crystal & space group & case & functional & Bader charge of the Ge atom in charge state +1 [e] \\
\hline
luzonite Ga3AlAs4 & P-43m & Ge on Ga's site, an ordered alloy & r2SCAN meta-GGA & 0.55 \\